Calculated properties

tetragonal WNb [P4_2/mmc], on the lattice of WMo by DFT-LDA → density of states N(E) averaged over approximately E_F ± 0.2 eV 0.909 states/eV per atom